Calculated properties

According to PBEsol+SOC, the (010) face of Pt5Ni (Cmmm) (5.8 Å thick layer) has a surface energy σ of 2.1 J/m2.

At the r2SCAN+SOC level, the (100) face of Ti4MoIr3 (I4/mmm) (4.4 Å thick layer) (remark: doubtful: it includes the strain energy of another functional's geometry) shows a surface energy σ of 2.3 J/m2.

According to SevenNet-l3i5 (machine-learned potential), the (110) surface of Mn8Si (I4/mmm) (10.4 Å film) has a surface energy σ of 2.9 J/m2.

At the DFT (LDA) level, the (110) face of Ag9Cu (P4/mmm) (6.1 Å thick layer) (remark: doubtful: it includes the strain energy of another functional's geometry) shows a surface energy σ of 1.3 J/m2.

According to rVV10, the (001) surface of UAs (Fm-3m) (14.2 Å film) (remark: doubtful: it includes the strain energy of another functional's geometry) has a surface energy σ of 1.0 J/m2.

According to EAM (force field), the (110) surface of Au4Ag3Al (P4/mmm) (10.5 Å film) has a surface energy σ of 1.0 J/m2.

At the r2SCAN+D3(BJ)-ATM level, the (110) face of Ta4Ru3Al (P4/mmm) (6.3 Å thick layer) shows a surface energy σ of 2.4 J/m2.

According to DFT-r2SCAN, the (110) face of BaCoTaO5 (C2/c) (10.6 Å thick layer) has a surface energy σ of 0.7 J/m2.

According to DFT-PBEsol, the (110) face of chalcopyrite-ordered In0.5Ga0.5As (8.3 Å thick layer) has a surface energy σ of 0.6 J/m2.

At the r2SCAN+SOC level, the (010) face of Cs2BaSn2S4 (C2/m) (8.3 Å thick layer) (remark: doubtful: it includes the strain energy of another functional's geometry) shows a surface energy σ of 0.2 J/m2.

According to WC, the (100) face of Co3PdNi3 (I4mm) (6.3 Å thick layer) (remark: doubtful: it includes the strain energy of another functional's geometry) has a surface energy σ of 2.8 J/m2.

At the DFT-PBEsol level, the (100) face of Hf3Si (I4/mmm) (8.2 Å thick layer) shows a surface energy σ of 1.8 J/m2.

At the MACE-MPA-0 (machine-learned potential) level, the (110) face of Pt3PdNi4 (P4mm) (7.6 Å thick layer) shows a surface energy σ of 2.0 J/m2.

According to WC, the (311) face of MoCr (Fd-3m) (3.6 Å thick layer) (remark: doubtful: it includes the strain energy of another functional's geometry) has a surface energy σ of 3.5 J/m2.

According to MACE-MPA-0 (machine-learned potential), the (101) face of HfTa5Mo4 (P4/mmm) (6.3 Å thick layer) has a surface energy σ of 2.9 J/m2.

According to DFT-PBEsol, the (100) face of LaAu2GaSn (P4/nmm) (9.1 Å thick layer) has a surface energy σ of 1.1 J/m2.

According to DFT (LDA), the (110) face of Sr2MgSn (Fm-3m) (17.0 Å thick layer) (remark: doubtful: it includes the strain energy of another functional's geometry) has a surface energy σ of 0.6 J/m2.

According to DFT-HSE06, the (001) face of cadmium hexafluorozirconate (Fm-3m) (16.9 Å thick layer) has a surface energy σ of 0.3 J/m2.

At the DFT-PBEsol level, the (001) face of Ti8Al (I4/mmm) (5.9 Å thick layer) shows a surface energy σ of 1.9 J/m2.

At the PET-MAD-S 1.6 (machine-learned potential) level, the (100) surface of Cd2HgS2Te (Imm2) (12.9 Å film) shows a surface energy σ of 0.3 J/m2.

At the DFT-HSE06 level, the (001) face of CdHg2SeO6 (P-1) (13.9 Å thick layer) shows a surface energy σ of 0.2 J/m2.

According to DFT-r2SCAN, the (001) face of ZrMoSi (Pnma) (12.3 Å thick layer) has a surface energy σ of 2.5 J/m2.

According to DFT-PBEsol, the (11-20) surface of LaSc2NO2 (P-3m1) (4.8 Å film) has a surface energy σ of 2.1 J/m2.

According to HISS, the (10-10) face of Sc4Rh2CoPd (R-3m) (5.2 Å thick layer) (remark: doubtful: it includes the strain energy of another functional's geometry) has a surface energy σ of 1.8 J/m2.

At the DFT (LDA) level, the (001) surface of MgGeN2 (P21/c) (8.3 Å film) (remark: doubtful: it includes the strain energy of another functional's geometry) shows a surface energy σ of 2.2 J/m2.

According to PET-OMat-S (machine-learned potential), the (100) face of VIr8Ni2 (C2/m) (19.5 Å thick layer) has a surface energy σ of 2.5 J/m2.

According to r2SCAN+SOC, the (100) face of Cs2TeCl4Br2 (I4/mmm) (3.8 Å thick layer) (remark: doubtful: it includes the strain energy of another functional's geometry) has a surface energy σ of 0.1 J/m2.

Measurements on Pt (Fm-3m) find a mean surface energy of 2.28 J/m² (at the melting point). At the SevenNet-l3i5 (machine-learned potential) level, the (110) face of platinum (I4/mmm) (7.1 Å thick layer) shows a surface energy σ of 1.2 J/m2.

At the HSE12s level, the (001) surface of FeAuZn (P4/nmm) (9.5 Å film) (remark: doubtful: it includes the strain energy of another functional's geometry) shows a surface energy σ of 1.0 J/m2.

At the DFT-HSE06 level, the (110) face of Zr4WZn3 (P4/mmm) (7.1 Å thick layer) (remark: doubtful: it includes the strain energy of another functional's geometry) shows a surface energy σ of 2.0 J/m2.

According to DFT-HSE06, the (010) face of GaAl4P4As (Cm) (3.9 Å thick layer) has a surface energy σ of 0.7 J/m2.

According to DFT-PBEsol, the (100) face of CuIrS2 (C2/m) (17.5 Å thick layer) has a surface energy σ of 0.9 J/m2.